{"compound": "InGaZnO4 in a low-density amorphous state at 5.53 g/cm³", "system": "Ga atom (bonded to 4 O; 3.14 Å from the defect) at interstitial H (charge -1; as H on metal; nearest metals Ga at 1.6 Å, Zn at 1.7 Å, Ga at 3.1 Å, Ga at 3.1 Å and Ga at 3.1 Å)", "method": "r²SCAN", "remark": "such values missed their lab check; a learned potential made the glass; usually not the lowest form at this charge; the sign means little, as η is near 1", "quadrupole coupling C_Q of ⁷¹Ga [MHz]": -15.6, "field-gradient asymmetry η": 0.94}